Calculated properties

Mo₂VReS₈ (space group Imm2) ((010) plane strained biaxially by +2.4%) was studied in rev-vdW-DF2 (remark: doubtful: the gap is so narrow that the bands may be inverted), where its electron effective mass equals 0.79 m_e.

Within GGA-PBEsol, BaCa₂CdSi₂O₈ (space group P3̄m1) is found to have an electron effective mass of 0.41 m_e.

Within LDA+U, BaAl₂Ti₂O₈ (space group P3̄) (remark: doubtful) is found to have an electron effective mass of 0.67 m_e.

RbPbRhF6 (space group F-43m) (at 6 GPa) was studied in GGA-PBEsol, where its electron effective mass equals 0.88 m_e.

Within TASK, C18H16S2 (space group P21/c) is found to have an electron effective mass of 3.31 m_e.

Within GLLB-SC, GaAl₇P₂As₆ (space group Pm) ((100) plane strained biaxially by +1%) is found to have an electron effective mass of 0.38 m_e.

C₈H₃₂N₄O₁₆P₄ (space group I4̄) (1 GPa) was studied in optB86b-vdW, where its electron effective mass equals 1.11 m_e.

Within GGA-PBEsol, Sc₂MoO₆ (space group I4̄2m) is found to have an electron effective mass of 2.45 m_e.

Within optB88-vdW, KLaSn2O6 (space group I-42m) is found to have an electron effective mass of 0.31 m_e.

CaHgPH (space group P6₃mc) was studied in r²SCAN, where its electron effective mass equals 0.21 m_e.

Within r2SCAN+rVV10, HfSn₄Se₁₀ (space group P3̄m1) (+1% equibiaxial strain in (0001), other strain components zero) is found to have an electron effective mass of 0.48 m_e.

Mg₄ZnSSe₄ (space group P1) (uniaxial ε_[001] = -3%, ε_⊥ = 0) was studied in r²SCAN, where its electron effective mass equals 0.21 m_e.

Within r2SCAN+D3(BJ), SnTeS₄ (space group P2/m) (+1.5% shear, axes [100] and [010]) is found to have an electron effective mass of 0.42 m_e.

Within mBJ, Ag2HfSeO6 (space group Fm-3m) is found to have an electron effective mass of 0.47 m_e.

ordered In₀.₄Al₀.₆N (space group C2/m) ((001) plane strained biaxially by +1%) was studied in GGA-PBEsol (remark: doubtful), where its electron effective mass equals 0.32 m_e.

Within SCAN, Fr₂KGaCl₆ (space group Fm3̄m) is found to have an electron effective mass of 0.56 m_e.